DFT results

| crystal | space group | system | theory | result |
|---|---|---|---|---|
| ordered Mg<sub>0.25</sub>Cd<sub>0.5</sub>Hg<sub>0.25</sub>S | No. 121 | uniaxially strained by +0.8% along [100] | r2SCAN | optical absorption threshold at 10 per micron 2.975 eV; reflectance R at λ = 589 nm 19.84 %; n at 589 nm 2.581; optical constant k at λ = 589 nm 0.238; n at 193 nm 2.413; optical constant k at λ = 193 nm 1.385 |
| Mg2HfO4 | C2/m | - | PBEsol | formation energy -3.10 eV per atom |
| Ni5Cu3 | Cmmm | - | WC | theoretical VBM–CBM gap 0.00 eV |
| GaAl<sub>2</sub>Ir<sub>3</sub>Sr<sub>3</sub>Ba<sub>3</sub> | No. 8 | uniaxially strained by -1.6% along [010] | HSEsol | near-Fermi-level density of states (DOS, window half-width ≈ 0.4 eV) 0.650 states/eV per atom; strain energy 1.143 meV atom⁻¹; uniaxial stress σ (positive in tension) -0.662 GPa |
| MgCaGe | No. 189 | uniaxially strained by +2.4% along [0001] | LDA | strain energy 3.648 meV atom⁻¹; uniaxial stress σ (positive in tension) 2.186 GPa |
| MnLiTl<sub>2</sub>H<sub>6</sub> | No. 164 | - | PBEsol+SOC | total magnetic moment per atom 0.20 μB/atom |
| ordered Ta<sub>3</sub>Te<sub>1.5</sub>S<sub>0.5</sub> | No. 38 | under an applied pressure of 6 GPa | MGGAC | near-Fermi-level density of states (DOS, window half-width ≈ 0.2 eV) 0.587 states/eV per atom |
| Al<sub>2</sub>Pd<sub>2</sub>La | No. 129 | +1% (001) biaxial strain | PET-OMAD-S (machine-learned potential) | volume per atom 19.3 A^3/atom |